Zr2TiAu (#40) by r2SCAN => net magnetization 0.00 μB per atom
TlNbOBr4 (#5) by r²SCAN+rVV10 => elastic tensor component C46 -2.0 GPa
Rh2Se2BrCl (Cm) by HSE06 => calculated smallest direct gap 1.80 eV, calculated band-gap energy (incl. SOC) 1.78 eV
Na2TlInS4 (#10) by r2SCAN => effective electron mass at 6° to the a direction 0.28 m_0, effective electron mass in the b direction 0.41 m_0, effective mass of electrons at an angle of 6° to the normal of the ab plane 0.66 m_0
Mg5PtAu2 (#55) by r2SCAN => unscreened Drude plasma energy 6.25 eV, minimum unscreened plasma energy over polarizations 5.98 eV, lowest bulk plasmon energy 9.23 eV, −ε′/ε″ (633 nm) 1.7, percentage of solar radiation absorbed by an opaque slab 19 %, visible light transmittance of a 10 nm film 30 %
C22H24O16Pr2 (#2) by r²SCAN+rVV10 => m_h* (DOS) 7.8 m_0, effective density of states in the valence band at room temperature 5.5e+20 cm^-3, valence-band separation E_v1 − E_v2 0.13 eV
Ca8PdZn2 (#12) by r2SCAN => Zn magnetic moment 0.04 μB
Dy2CoGe2 (#12) by r2SCAN => average atomic basin volume of dysprosium from Bader analysis 17.5 Å³, average atomic basin volume of cobalt from Bader analysis 16.0 Å³, average atomic basin volume of germanium from Bader analysis 23.5 Å³